Within DFT (PBEsol), Ca4Al5NiO13 (P1) (dopants far apart) is found to have a total spin magnetic moment of the cell of 6 μB and a maximum spin magnetic moment on a single atom of 1.827 μB.